| Formula | Case | Theory | Remark | ¹¹⁵In C_Q [MHz] | Electric-field-gradient (EFG) asymmetry η |
|---|---|---|---|---|---|
| a-InGaZnO₄ at a low density of 5.53 g/cm³ | In atom (bonded to 5 O; to 4 O without the defect; 3.10 Å from the defect) at interstitial H (charge -1; as a hydroxyl; nearest metals Ga at 2.4 Å, In at 2.6 Å, In at 2.7 Å, Ga at 2.7 Å and Ga at 2.9 Å) | r2SCAN meta-GGA | such values missed their lab check, which had only other elements; a learned potential made the glass; metals trap two of the electrons, and in HSE06 such forms are almost never as stable as charge +1 | -347 | 0.39 |